| Compound | Space group | System | Theory | Remark | Surface energy [J/m2] | experiment |
|---|---|---|---|---|---|---|
| Zr3TiN2 | Amm2 | (010) surface, 15.4 Å film | MACE-MPA-0 (machine-learned potential) | - | 1.92 | - |
| WC-type niobium nitride | - | (11-20) facet, 5.8 Å thick layer | PW91 | doubtful: it includes the strain energy of another functional's geometry | 3.00 | - |
| β-Ag2Te | P21/c | (010) surface, 6.6 Å film | MACE-MPA-0 (machine-learned potential) | - | 0.18 | - |
| ilmenite NaSbO3 | R-3 | (11-20) surface, 10.7 Å film | LDA | doubtful: it includes the strain energy of another functional's geometry | 1.29 | - |
| Cd<sub>3</sub>F<sub>2</sub>Br<sub>4</sub> | I4/mmm, no. 139 | (100) facet, 15.8 Å thick layer | PET-MAD-S 1.6 (machine-learned potential) | - | 0.14 | - |
| rock salt lead telluride | - | (001) facet, 19.3 Å thick layer | revPBE | doubtful: it includes the strain energy of another functional's geometry | 0.07 | - |
| PtPdGeSi | Pmn2<sub>1</sub>, no. 31 | (100) facet, 7.1 Å thick layer | MACE-MPA-0 (machine-learned potential) | - | 1.22 | - |
| Ti<sub>2</sub>CO | R-3m, no. 166 | (11-20) facet, 4.5 Å thick layer | MACE-MPA-0 (machine-learned potential) | - | 2.82 | - |
| orthorhombic barium chloride | Pnma, no. 62 | (010) facet, 7.0 Å thick layer | PET-MAD-S 1.6 (machine-learned potential) | - | 0.36 | - |
| ordered ZnS<sub>0.5</sub>Te<sub>0.5</sub> | R3m, no. 160 | (11-20) facet, 8.2 Å thick layer | PBE+D3 | doubtful: it includes the strain energy of another functional's geometry | 0.45 | - |
| TiAl | P-6m2 | (11-20) surface, 5.7 Å film | MACE-MPA-0 (machine-learned potential) | - | 1.54 | - |
| La<sub>2</sub>ScInO<sub>6</sub> | P2<sub>1</sub>/c, no. 14 | (010) facet, 5.9 Å thick layer | r2SCAN+rVV10 | doubtful: it includes the strain energy of another functional's geometry | 1.39 | - |
| PbSnSSe | R3m, no. 160 | (11-20) facet, 8.4 Å thick layer | PBEsol | - | 0.30 | - |
| Ta2AsP | Imm2 | (010) surface, 8.4 Å film | optB88-vdW | doubtful: it includes the strain energy of another functional's geometry | 2.72 | - |
| ordered Hf<sub>0.5</sub>Zr<sub>0.5</sub>N | P-6m2, no. 187 | (11-20) facet, 9.5 Å thick layer | PBE | - | 2.44 | - |
| PbCdS<sub>2</sub> | R-3m, no. 166 | (10-10) facet, 3.5 Å thick layer | PBEsol | - | 0.51 | - |
| MnZn | Pm-3m, no. 221 | (110) facet, 4.2 Å thick layer | PBEsol | - | 1.80 | - |
| dhcp cobalt | - | (0001) facet, 18.2 Å thick layer | EAM (force field) | - | 2.31 | Co (phase not stated): mean surface energy 2.282 J/m² (high temperature, printed temperature unit doubtful) |
| HfZrNbN<sub>3</sub> | Imm2, no. 44 | (010) facet, 4.5 Å thick layer | PBE | - | 1.36 | - |
| LiC6 | P6/mmm | (10-10) surface, 11.2 Å film | MS2 | doubtful: it includes the strain energy of another functional's geometry | 4.14 | - |
| NiZnGa<sub>2</sub> | P-3m1, no. 164 | (10-10) facet, 13.3 Å thick layer | PBEsol | - | 1.02 | - |
| zinc blende magnesium selenide | F-43m, no. 216 | (110) facet, 6.3 Å thick layer | PBE | - | 0.47 | - |
| ilmenite-type MgSnO3 | R-3 | (11-20) surface, 5.3 Å film | LDA | doubtful: it includes the strain energy of another functional's geometry | 1.65 | - |
| ordered Sn<sub>0.5</sub>Ge<sub>0.5</sub>N | Ima2, no. 46 | (010) facet, 7.8 Å thick layer | RPBE | doubtful: it includes the strain energy of another functional's geometry | 0.82 | - |